According to BEEF-vdW on rev-vdW-DF2 geometries, an ordered monolayer of the carboxylic acid C7H6O2 (R-COOH → RCOO* + ½ H2, R = phenyl) on bare Ir(111) (3.93 molecules per nm², 2 per cell) (remark: not checked against measurements) has a work function of the unfunctionalized surface of 5.71 eV.
At the rev-vdW-DF2 level, an ordered monolayer of the amine C4H11N (R-NH2 → RNH2*, R = butyl) on pristine Al(111) (4.84 molecules per nm², 1 per cell) (remark: not checked against measurements) shows a work function of the unfunctionalized surface of 4.30 eV.
At the optB88-vdW on rev-vdW-DF2 geometries level, an ordered monolayer of the carboxylic acid C9H18O2 (R-COOH → RCOO* + ½ H2, R = octyl) on pristine Pd(111) (3.81 molecules per nm², 1 per cell) (remark: not checked against measurements; r2SCAN+rVV10's magnetism here may be an artefact; noisy by about 0.05 eV) shows a work function of the unfunctionalized surface of 5.59 eV.
According to r²SCAN+rVV10 on rev-vdW-DF2 geometries, an ordered monolayer of the thiol C7H8S (R-SH → RS* + ½ H2, R = benzyl) on bare Ag(111) (4.63 molecules per nm², 2 per cell) (remark: not checked against measurements) has a work function of the unfunctionalized surface of 4.53 eV.
According to rev-vdW-DF2, an ordered monolayer of the phosphonic acid C6H7O3P (R-PO(OH)2 → RPO3H* + ½ H2, R = phenyl) on pristine Cu(110) (4.46 molecules per nm², 2 per cell) (remark: not checked against measurements) has a work function of the unfunctionalized surface of 4.73 eV.
According to rev-vdW-DF2, an ordered monolayer of the thiol C4H10S (R-SH → RS* + H*, R = butyl, H* on a surface anion) on adsorbate-free RuO₂(110) (2.55 molecules per nm², 1 per cell) (remark: not checked against measurements; r2SCAN+rVV10's magnetism here may be an artefact) has a work function of the unfunctionalized surface of 5.67 eV.
At the optB88-vdW on rev-vdW-DF2 geometries level, an ordered monolayer of the phosphonic acid C11H26NO3P (R-PO(OH)2 → RPO3H* + ½ H2, R = 11-aminoundecyl) on adsorbate-free RuAl(110) (3.19 molecules per nm², 2 per cell) (remark: not checked against measurements; r2SCAN+rVV10's magnetism here may be an artefact; noisy by about 0.05 eV) shows a work function of the unfunctionalized surface of 4.92 eV.
According to BEEF-vdW on rev-vdW-DF2 geometries, an ordered monolayer of the carboxylic acid C5H10O2 (R-COOH → RCOO* + ½ H2, R = butyl) on pristine Nb(110) (5.21 molecules per nm², 2 per cell) (remark: not checked against measurements) has a work function of the unfunctionalized surface of 4.68 eV.
At the optB88-vdW on rev-vdW-DF2 geometries level, an ordered monolayer of the thiol C12H10S (R-SH → RS* + ½ H2, R = biphenyl-4-yl) on pristine Ta(110) (5.21 molecules per nm², 2 per cell) (remark: not checked against measurements; noisy by about 0.05 eV) shows a work function of the unfunctionalized surface of 4.99 eV.
According to optB88-vdW on rev-vdW-DF2 geometries, an ordered monolayer of the thiol C11H25NS (R-SH → RS* + ½ H2, R = 11-aminoundecyl) on bare Co(0001) (3.81 molecules per nm², 1 per cell) (remark: not checked against measurements; noisy by about 0.05 eV) has a work function of the unfunctionalized surface of 5.23 eV.
According to r²SCAN+rVV10 on rev-vdW-DF2 geometries, an ordered monolayer of the thiol C18H38S (R-SH → RS* + ½ H2, R = octadecyl) on bare β-Mo2N(001) (5.54 molecules per nm², 1 per cell) (remark: not checked against measurements; r2SCAN+rVV10's magnetism here may be an artefact) has a work function of the unfunctionalized surface of 3.81 eV.
At the optB88-vdW on rev-vdW-DF2 geometries level, an ordered monolayer of the amine C4H11N (R-NH2 → RNH2*, R = butyl) on pristine Ru(101̄0) (3.49 molecules per nm², 2 per cell) (remark: not checked against measurements; noisy by about 0.05 eV) shows a work function of the unfunctionalized surface of 5.04 eV.
According to BEEF-vdW on rev-vdW-DF2 geometries, an ordered monolayer of the amine C8H19N (R-NH2 → RNH2*, R = octyl) on bare Au(111) (5.49 molecules per nm², 2 per cell) (remark: not checked against measurements; without the herringbone reconstruction) has a work function of the unfunctionalized surface of 5.37 eV.
At the rev-vdW-DF2 level, an ordered monolayer of the amine C12H27N (R-NH2 → RNH2*, R = dodecyl) on bare CoSi2(111), ending in a Si-Co-Si trilayer (5.47 molecules per nm², 2 per cell) (remark: not checked against measurements) shows a work function of the unfunctionalized surface of 5.31 eV.
At the r²SCAN+rVV10 on rev-vdW-DF2 geometries level, an ordered monolayer of the phosphonic acid C11H25O4P (R-PO(OH)2 → RPO3H* + ½ H2, R = 11-hydroxyundecyl) on pristine Pt(111) (5 molecules per nm², 1 per cell) (remark: not checked against measurements) shows a work function of the unfunctionalized surface of 5.84 eV.
According to r²SCAN+rVV10 on rev-vdW-DF2 geometries, an ordered monolayer of the amine C12H27N (R-NH2 → RNH2*, R = dodecyl) on clean tetragonal W₂N(001) with the β-Mo₂N structure (3.64 molecules per nm², 2 per cell) (remark: not checked against measurements) has a work function of the unfunctionalized surface of 3.92 eV.